DFT results

Within r2SCAN meta-GGA, La2CoRuGe2 in P-4m2, tetragonal is found to have an occupation n_4d per Ru atom of 7.4, a barycentre of the filled part of the Ru 4d band referenced to the Fermi energy of -2.53 eV, an occupation n_4s per Ge atom of 1.3, a barycentre of the filled part of the Ge 4s band referenced to the Fermi energy of -8.98 eV, an occupation n_4p per Ge atom of 2.8 and a barycentre of the filled part of the Ge 4p band referenced to the Fermi energy of -2.98 eV. ZrIn2Al in I-4m2, tetragonal was studied in r2SCAN meta-GGA, where its occupation n_3p per Al atom equals 2.1 and its barycentre of the filled part of the Al 3p band referenced to the Fermi energy equals -3.06 eV. Sr3LaMnCrO8 in Amm2 was studied in r2SCAN+U, where its occupation n_5d per La atom equals 1.2, its VBM-referenced center of mass of the occupied La 5d partial DOS equals -3.14 eV, its occupation n_4f per La atom equals 0.2, its VBM-referenced center of mass of the occupied La 4f partial DOS equals -2.33 eV, its occupation n_3d per Mn atom equals 4.8 and its VBM-referenced center of mass of the occupied Mn 3d partial DOS equals -4.69 eV. Within r2SCAN meta-GGA, La2CuScS5 in Pnma, orthorhombic is found to have an occupation n_5d per La atom of 1.8, an occupation n_4f per La atom of 0.2, a VBM-referenced center of mass of the occupied La 4f partial DOS of -2.11 eV, an occupation n_3d per Cu atom of 9.7, a VBM-referenced center of mass of the occupied Cu 3d partial DOS of -1.87 eV and an occupation n_3d per Sc atom of 1.6. Within r2SCAN meta-GGA, BaO2 in C2/c is found to have an occupation n_5p per Ba atom of 5.9, a VBM-referenced center of mass of the occupied Ba 5p partial DOS of -11.54 eV, an occupation n_2p per O atom of 4.7 and a VBM-referenced center of mass of the occupied O 2p partial DOS of -3.09 eV. Within r2SCAN meta-GGA, DyCoGa in Pnma is found to have an occupation n_4p per Ga atom of 2.5 and a barycentre of the filled part of the Ga 4p band referenced to the Fermi energy of -2.39 eV. Within r2SCAN meta-GGA, CdO in I4/mcm is found to have an occupation n_4d per Cd atom of 9.9, a VBM-referenced center of mass of the occupied Cd 4d partial DOS of -6.97 eV, an occupation n_2p per O atom of 5.3 and a VBM-referenced center of mass of the occupied O 2p partial DOS of -2.30 eV. LaPt2Au4 in I4/mmm, tetragonal was studied in r2SCAN meta-GGA, where its occupation n_5d per La atom equals 2.2, its barycentre of the filled part of the La 5d band referenced to the Fermi energy equals -3.78 eV, its occupation n_4f per La atom equals 0.2, its barycentre of the filled part of the La 4f band referenced to the Fermi energy equals -3.23 eV, its occupation n_5d per Pt atom equals 9.1 and its barycentre of the filled part of the Pt 5d band referenced to the Fermi energy equals -2.76 eV. V(PO4)F in P-1, triclinic was studied in r2SCAN+U, where its occupation n_3d per V atom equals 2.8, its VBM-referenced center of mass of the occupied V 3d partial DOS equals -3.69 eV, its occupation n_3p per P atom equals 1.0, its VBM-referenced center of mass of the occupied P 3p partial DOS equals -6.20 eV, its occupation n_2p per O atom equals 5.0 and its VBM-referenced center of mass of the occupied O 2p partial DOS equals -3.92 eV. C12H12BrNO5 in P2_1, monoclinic was studied in r2SCAN+rVV10, where its occupation n_2p per C atom equals 2.7, its VBM-referenced center of mass of the occupied C 2p partial DOS equals -4.81 eV, its occupation n_1s per H atom equals 0.7, its VBM-referenced center of mass of the occupied H 1s partial DOS equals -5.26 eV, its occupation n_2p per O atom equals 4.5 and its VBM-referenced center of mass of the occupied O 2p partial DOS equals -3.63 eV. AgNiO(AsO4) in P-1 was studied in r2SCAN+U, where its occupation n_4d per Ag atom equals 9.3, its VBM-referenced center of mass of the occupied Ag 4d partial DOS equals -3.29 eV, its occupation n_3d per Ni atom equals 8.0, its VBM-referenced center of mass of the occupied Ni 3d partial DOS equals -3.42 eV, its occupation n_4s per As atom equals 0.5 and its VBM-referenced center of mass of the occupied As 4s partial DOS equals -9.42 eV. Within r2SCAN meta-GGA, PdAl7 in Cmcm, orthorhombic is found to have an occupation n_4d per Pd atom of 9.3, a barycentre of the filled part of the Pd 4d band referenced to the Fermi energy of -4.55 eV, an occupation n_3p per Al atom of 2.1 and a barycentre of the filled part of the Al 3p band referenced to the Fermi energy of -4.62 eV. Within r2SCAN+rVV10, Cs2ZnSe2 in Ibam, orthorhombic is found to have an occupation n_5p per Cs atom of 6.0, a VBM-referenced center of mass of the occupied Cs 5p partial DOS of -8.26 eV, an occupation n_3d per Zn atom of 10, a VBM-referenced center of mass of the occupied Zn 3d partial DOS of -5.88 eV, an occupation n_4p per Se atom of 5.3 and a VBM-referenced center of mass of the occupied Se 4p partial DOS of -1.16 eV. SrCoGa6 in P4/mmm, tetragonal was studied in r2SCAN meta-GGA, where its occupation n_3d per Co atom equals 8.0, its barycentre of the filled part of the Co 3d band referenced to the Fermi energy equals -1.22 eV, its occupation n_4s per Ga atom equals 1.1, its barycentre of the filled part of the Ga 4s band referenced to the Fermi energy equals -6.55 eV, its occupation n_4p per Ga atom equals 2.2 and its barycentre of the filled part of the Ga 4p band referenced to the Fermi energy equals -3.44 eV. Within r2SCAN meta-GGA, Rb2Zn5As4 in Cmcm is found to have an occupation n_4p per Rb atom of 6.0, a VBM-referenced center of mass of the occupied Rb 4p partial DOS of -11.86 eV, an occupation n_3d per Zn atom of 10, a VBM-referenced center of mass of the occupied Zn 3d partial DOS of -7.25 eV, an occupation n_4s per As atom of 1.8 and a VBM-referenced center of mass of the occupied As 4s partial DOS of -10.72 eV. Within r2SCAN meta-GGA, ErNi4P2 in P4_2/mnm, tetragonal is found to have an occupation n_5d per Er atom of 2.5, an occupation n_3d per Ni atom of 8.8, a barycentre of the filled part of the Ni 3d band referenced to the Fermi energy of -2.21 eV, an occupation n_3p per P atom of 3.8 and a barycentre of the filled part of the P 3p band referenced to the Fermi energy of -5.11 eV.